Formula & System & Method & Remark & Result \\
\hline
amorphous In-Ga-Zn oxide (In:Ga:Zn = 1:1:2) & O atom (bonded to 1 In, 1 Ga and 2 Zn; 3.13 Å from the defect) at interstitial H (charge +1; as a hydroxyl; nearest metals Zn at 2.3 Å, Ga at 2.4 Å, Ga at 2.7 Å, Zn at 2.9 Å and Zn at 3.1 Å) & r2SCAN meta-GGA & such values missed their lab check; a learned potential made the glass; includes a lasting rearrangement of the glass & ¹⁷O quadrupolar coupling constant C_Q -2.21 MHz; quadrupolar asymmetry parameter ηQ 0.33 \\
melt-quenched amorphous InGaZnO₄ (quench rate 3 K/ps) & O atom (bonded to 2 Ga and 1 Zn; to 3 Ga and 1 Zn without the defect; 3.09 Å from the defect) at an O vacancy holding two H (charge +2; as one H on metal and a hydroxyl; the missing O was bonded to 2 In and 1 Ga; nearest metals Ga at 1.9 Å, In at 2.0 Å, In at 2.3 Å, Ga at 3.3 Å and Zn at 3.6 Å) & r2SCAN meta-GGA & such values missed their lab check; a learned potential made the glass & ¹⁷O quadrupolar coupling constant C_Q 3.69 MHz; quadrupolar asymmetry parameter ηQ 0.85 \\
amorphous indium-zinc oxide (1:3 In:Zn) & O atom (bonded to 2 In and 2 Zn; 3.69 Å from the defect) at interstitial H (charge -1; as a hydroxyl; nearest metals Zn at 2.4 Å, Zn at 2.5 Å, Zn at 2.6 Å, Zn at 2.6 Å and Zn at 2.7 Å) & r2SCAN meta-GGA & such values missed their lab check; a learned potential made the glass; it may ionize in a larger cell; metals trap two of the electrons, and in HSE06 such forms are almost never as stable as charge +1; the sign means little, as η is near 1 & ¹⁷O quadrupolar coupling constant C_Q 1.61 MHz; quadrupolar asymmetry parameter ηQ 0.98 \\
amorphous oxide with a metal composition of In:Ga:Zn = 1:2:1 & O atom (bonded to 3 In and 1 Ga; 3.71 Å from the defect) at interstitial H (charge +1; as a hydroxyl; nearest metals In at 2.5 Å, Ga at 2.5 Å, In at 2.6 Å, Ga at 3.0 Å and Ga at 3.0 Å) & HSE06 on r2SCAN geometries & such values missed their lab check; a learned potential made the glass; includes a lasting rearrangement of the glass & ¹⁷O quadrupolar coupling constant C_Q -2.12 MHz \\
amorphous gallium-zinc oxide (5:1 Ga:Zn) & O atom (bonded to 3 Ga; 2.92 Å from the defect) at an O vacancy holding one H (charge +1; as H on metal; the missing O was bonded to 3 Ga; nearest metals Ga at 1.8 Å, Ga at 2.2 Å, Ga at 2.4 Å, Ga at 3.3 Å and Ga at 3.5 Å) & LAK on r2SCAN geometries & such values missed their lab check; a learned potential made the glass & ¹⁷O quadrupolar coupling constant C_Q 4.73 MHz \\
amorphous oxide with a metal composition of In:Ga:Zn = 10:1:1 & O atom (bonded to 2 In and 1 Zn at 1.91 to 2.04 Å), melt-quench model no. 4, without defects & r2SCAN meta-GGA & such values missed their lab check; a learned potential made the glass & ¹⁷O quadrupolar coupling constant C_Q 4.57 MHz; quadrupolar asymmetry parameter ηQ 0.89 \\
amorphous indium-gallium oxide (1:5 In:Ga) & O atom (bonded to 3 Ga; 2.90 Å from the defect) at interstitial H (charge -1; as H on metal; nearest metals Ga at 1.6 Å, Ga at 2.6 Å, Ga at 3.1 Å, Ga at 3.2 Å and Ga at 3.3 Å) & LAK on r2SCAN geometries & such values missed their lab check; a learned potential made the glass; usually not the lowest form at this charge & ¹⁷O quadrupolar coupling constant C_Q 4.31 MHz \\
amorphous In-Zn oxide (In:Zn = 1:1) & O atom (bonded to 2 In and 1 Zn; to 2 In and 2 Zn without the defect; 2.68 Å from the defect) at an O vacancy (charge 0; the missing O was bonded to 1 In and 3 Zn; nearest metals In at 1.7 Å, Zn at 1.7 Å, Zn at 1.7 Å, Zn at 2.6 Å and Zn at 3.3 Å) & HSE06 on r2SCAN geometries & such values missed their lab check; a learned potential made the glass & ¹⁷O quadrupolar coupling constant C_Q 4.09 MHz \\
amorphous oxide with a metal composition of In:Ga:Zn = 3:1:2 & O atom (bonded to 2 In and 1 Zn; to 2 In and 2 Zn without the defect; 3.07 Å from the defect) at an O vacancy holding one H (charge +1; as H on metal; the missing O was bonded to 3 In and 1 Zn; nearest metals Zn at 1.7 Å, In at 2.2 Å, In at 2.5 Å, In at 2.6 Å and In at 3.4 Å) & LAK on r2SCAN geometries & such values missed their lab check; a learned potential made the glass; includes a lasting rearrangement of the glass & ¹⁷O quadrupolar coupling constant C_Q 4.54 MHz \\
amorphous oxide with a metal composition of In:Ga:Zn = 3:1:1 & O atom (bonded to 3 In; 3.08 Å from the defect) at an O vacancy (charge +2; the missing O was bonded to 3 In; nearest metals In at 2.1 Å, In at 2.2 Å, In at 2.3 Å, In at 3.2 Å and In at 3.3 Å) & r2SCAN meta-GGA & such values missed their lab check; a learned potential made the glass & ¹⁷O quadrupolar coupling constant C_Q 6.15 MHz; quadrupolar asymmetry parameter ηQ 0.79 \\
non-crystalline Ga₂O₃ & O atom (bonded to 3 Ga; 1.51 Å from the defect) at an O vacancy (charge +2; the missing O was bonded to 3 Ga; nearest metals Ga at 1.9 Å, Ga at 2.0 Å, Ga at 2.1 Å, Ga at 2.7 Å and Ga at 2.9 Å) & r2SCAN meta-GGA & such values missed their lab check; a learned potential made the glass & ¹⁷O quadrupolar coupling constant C_Q 5.35 MHz; quadrupolar asymmetry parameter ηQ 0.42 \\
amorphous oxide with a metal composition of In:Ga:Zn = 2:3:1 & O atom (neighbours Ga at 1.79 Å (which has 4 O), In at 2.09 Å (6 O); 3.47 Å from the defect) at an O vacancy (charge +2; the missing O was bonded to 1 In, 1 Ga and 1 Zn; nearest metals In at 2.8 Å, Zn at 2.9 Å, Ga at 3.1 Å, In at 3.3 Å and Ga at 3.5 Å) & HSE06 on r2SCAN geometries & such values missed their lab check; a learned potential made the glass; includes a lasting rearrangement of the glass & ¹⁷O quadrupolar coupling constant C_Q -5.68 MHz; quadrupolar asymmetry parameter ηQ 0.75 \\
amorphous gallium-zinc oxide (1:5 Ga:Zn) & O atom (bonded to 4 Zn; 3.45 Å from the defect) at an O vacancy (charge +2; the missing O was bonded to 4 Zn; nearest metals Zn at 2.3 Å, Zn at 2.7 Å, Zn at 2.8 Å, Zn at 3.4 Å and Zn at 3.7 Å) & LAK on r2SCAN geometries & such values missed their lab check; a learned potential made the glass; the sign means little, as η is near 1 & ¹⁷O quadrupolar coupling constant C_Q -1.83 MHz \\
amorphous In-Ga-Zn oxide (In:Ga:Zn = 5:1:3) & O atom (bonded to 2 In and 2 Zn; to 1 In and 2 Zn without the defect; 2.61 Å from the defect) at an O vacancy holding one H (charge +1; as H on metal; the missing O was bonded to 3 In and 1 Zn; nearest metals Zn at 1.6 Å, In at 2.1 Å, In at 2.6 Å, Zn at 3.0 Å and In at 3.0 Å) & r2SCAN meta-GGA & such values missed their lab check; a learned potential made the glass & ¹⁷O quadrupolar coupling constant C_Q -2.18 MHz; quadrupolar asymmetry parameter ηQ 0.64 \\
amorphous oxide with a metal composition of In:Ga:Zn = 1:1:4 & O atom (bonded to 4 Zn; to 1 Ga and 3 Zn without the defect; 2.60 Å from the defect) at an O vacancy (charge +2; the missing O was bonded to 1 Ga and 3 Zn; nearest metals Zn at 2.2 Å, Zn at 2.4 Å, Ga at 2.4 Å, Zn at 2.6 Å and Ga at 3.1 Å) & LAK on r2SCAN geometries & such values missed their lab check; a learned potential made the glass; the sign means little, as η is near 1 & ¹⁷O quadrupolar coupling constant C_Q -1.87 MHz \\
amorphous oxide with a metal composition of In:Ga:Zn = 2:1:1 & O atom (bonded to 2 In, 1 Ga and 1 Zn at 1.99 to 2.29 Å), melt-quench model no. 2, without defects & LAK on r2SCAN geometries & such values missed their lab check; a learned potential made the glass & ¹⁷O quadrupolar coupling constant C_Q 2.30 MHz \\